Within DFT-HSE06, orthorhombic Pb2CdS3 in Cmcm is found to have a V/N of 24.7 Å³/atom.